First-principles data

| compound | symmetry | system | method | volume [Å³ per atom] |
|---|---|---|---|---|
| CoPt3GeSi3 | No. 6 | at 16 GPa | PBE | 14 |